Computed values

Calculations on PtHfO4 [Pnma] (temperature: 300) with Boltzmann equation in r2SCAN yield an average κL at 300 K (BTE, r2SCAN) of 20.33 W m-1 K-1, a smallest principal value of the lattice thermal conductivity tensor at 300 K calculated with the r²SCAN functional of 2.46 W m-1 K-1, a κL,max/κL,min (r2SCAN, 300 K) of 19.2, a r2SCAN average phonon linewidth-to-frequency ratio at 300 K of 0.9 % and a wave-like tunneling fraction of the lattice thermal conductivity at 300 K from the Boltzmann transport equation with r2SCAN of 1.00 %.
Calculations on Ca2CuTa3N6 [R-3m] with r2SCAN+rVV10 yield a polarization contrast in reflectance at 633 nm of 4 points.